With r2SCAN+rVV10+SOC, we obtain for the point defect Pb$_{\mathrm{Ga}}$ (site 1 of 3) in Au1 Ga4 Ir3 Sr2 (C222, #21) (1 in every 12 substituted) a substitution energy of 1.4 eV.

With optB88-vdW, we obtain for the point defect Zr$_{\mathrm{Hf}}$ in Ba2 Hf1 La1 O6 (C2/m, #12) (1 in every 4 substituted) an electronic density of states near the Fermi level (within about 0.4 eV) of 0.918 states/eV per atom.

With PBEsol, we obtain for the (100) facet of Al8 Cu1 (I4/mmm, #139) (slab thickness = 8.4 Å) an electronic density of states near the Fermi level (within about 0.2 eV) of 0.367 states/eV per atom.

With DSH, we obtain for InAl4PAs4 (R3m) a computed maximum gap around the Fermi energy of 1.631 eV and a computed energy gap between occupied and unoccupied states of 1.631 eV.

Calculations on the (11-20) surface of Ti4InBiN2 (P-6m2) (6.4 Å film) with PBEsol yield an electronic density of states near the Fermi level (within about 0.2 eV) of 0.702 states/eV per atom.

With r2SCAN, we obtain for In2GaAlSb4 (P-4m2) a lattice parameter a of 4.492 Å and a c of 12.72 Å.

With HSE06, we obtain for a (100)-oriented slab of As1 Ba1 F1 Mg1 (film thickness ~11 Å, plane indexed on the ordered lattice, Bi replacing the outermost As atoms) a computed minimum direct band gap of 0.860 eV.

Calculations on a freestanding sheet of Cl3 Li1 Zn1 (Cmc2$_{1}$, #36) (2-layer) with r2SCAN+D3(BJ) yield a computed minimum direct band gap of 5.247 eV.

With r2SCAN+SOC, we obtain for Na substituting for Zn in ZnSnSb2 (I-42d) (1 in 8) (remark: doubtful: it includes the strain energy of another functional's geometry) a substitution energy of 0.7 eV.

Calculations on the (001) facet of Al1 Ca1 Ga2 (Pnma, #62) (slab thickness = 11.2 Å) with HSE06 yield a workfunction of 3.7 eV.

With LDA, we obtain for a freestanding sheet of Mo1 S3 Se1 W1 (C2/m, #12) (3-layer) a computed band gap E$_{g}$ of 0.9 eV.

Calculations on C1 Hf1 Ti2 (Cmmm, #65) with PBEsol yield a lowest zone-center optical phonon frequency (negative if imaginary) of 145.5 1/cm.

Calculations on Co1 La1 Sr1 (Cmcm, #63) with MACE-MPA-0 (machine-learned potential) (remark: doubtful: it relaxed to a cell whose proportions differ from the given one's by over 8%) yield a heat of formation of 0.0 eV/atom.

Calculations on Cd3Zn2SeTe2S2 (Pm) with r2SCAN (remark: doubtful: it includes the strain energy of another functional's geometry) yield a heat of formation of -0.7 eV/atom.

With r2SCAN+SOC, we obtain for the (110) surface of Sc4AuSe3 (P2/c) (9.8 Å film) an electronic density of states near the Fermi level (within about 0.2 eV) of 0.685 states/eV per atom.

With r2SCAN, we obtain for the point defect V$_{\mathrm{Ni}}^{0}$ (site 1 of 4) in In1 Ni8 Sc3 (R3m, #160) (cell size N$_{atoms}$ = 36) an electronic density of states near the Fermi level (within about 0.4 eV) of 0.785 states/eV per atom.

With SevenNet-0+D3(BJ) (machine-learned potential), we obtain for a sheet of Sb4STe5 (Cm) (1 layer) a heat of formation of -0.1 eV/atom.

With PBEsol, we obtain for Cd1 S1 Te2 Zn2 (P3m1, #156) a volume of 27 Å³/atom.

With r2SCAN, we obtain for the point defect Sn$_{\mathrm{Mo}}$ in A15 Mo$_{3}$Al (1 in every 24 substituted) a substitution energy of 2.4 eV.

Calculations on the (100) facet of C1 O5 Ti4 (C2/m, #12) (slab thickness = 6.1 Å) with OFR2 (remark: doubtful) yield an electronic density of states near the Fermi level (within about 0.2 eV) of 0.404 states/eV per atom.

Calculations on bismuth selenoiodide (BiSeI) (Pnma, #62) with r2SCAN yield a hole effective mass (harmonic mean over directions) of 1.229 m₀.

Calculations on Cs3RbNa2As2 (P3m1) with PBEsol yield an average electron effective mass of 0.13 m₀.

With HSE06, we obtain for the point defect N$_{\mathrm{O}}$ (site 1 of 3) in zinc metasilicate (ZnSiO$_{3}$) (R3m, #160) (dopant: N, 8.33%) a computed maximum gap around the Fermi energy of 2.475 eV, a computed energy gap between occupied and unoccupied states of 2.475 eV, a cell spin magnetic moment of 1 μB and a largest local spin magnetic moment μ$_{spin}$ of 0.588 μB.

Calculations on Al4 Mg1 O8 Zn1 (Amm2, #38) with SevenNet-0+D3(BJ) (machine-learned potential) yield a v$_{t}$ (polycrystal) of 4.608 km/s and a Debye temperature from elastic constants of 745.5 K.

Calculations on the (010) facet of Ca3 Co4 Ga2 (C2/m, #12) (slab thickness = 4.1 Å) with PBEsol yield a computed band gap E$_{g}$ of 0.0 eV.

Calculations on the point defect H$_{\mathrm{i}}^{0}$ in Ba2 Nb1 O6 Tl1 (R$\bar{3}$, #148) (cell size N$_{atoms}$ = 30) with HSE06 yield a computed maximum gap around the Fermi energy of 2.668 eV and a computed energy gap between occupied and unoccupied states of 0.000 eV.

With r2SCAN, we obtain for the (11$\bar{2}$0) facet of Ag1 Au3 (P$\bar{6}$m2, #187) (slab thickness = 5.7 Å) a ⟨d$_{NN}$⟩ of 2.710 Å, a distance between the top and bottom atomic planes of the slab of 4.207 Å and a minimum nearest-neighbour distance of 2.683 Å.

With HSE06, we obtain for Cd2 S3 Sn2 Te1 (P4mm, #99) an electronic density of states near the Fermi level (within about 0.4 eV) of 0.079 states/eV per atom.

Calculations on cubic SrSnO3 (Pm-3m) with rigid-ion Morse (force field) yield a longitudinal sound speed in the polycrystalline material of 6.671 km/s, a v$_{t}$ (polycrystal) of 3.849 km/s and a Debye temperature from elastic constants of 534.9 K.

With HSE06, we obtain for the (11$\bar{2}$0) facet of H1 In1 K1 Sb1 (R3m, #160) (slab thickness = 11.3 Å) a computed minimum direct band gap of 1.890 eV.

With r2SCAN, we obtain for a neutral Se vacancy (site 5 of 5) in W3MoS3Se5 (P3m1) (36-atom cell, from the pure elements) (remark: doubtful: it includes the strain energy of another functional's geometry) a formation energy E$_{f}$ of 2.8 eV.

With r2SCAN, we obtain for Al3 Mo4 Nb8 Ta1 (Pm$\bar{3}$m, #221) an electronic density of states near the Fermi level (within about 0.4 eV) of 0.677 states/eV per atom.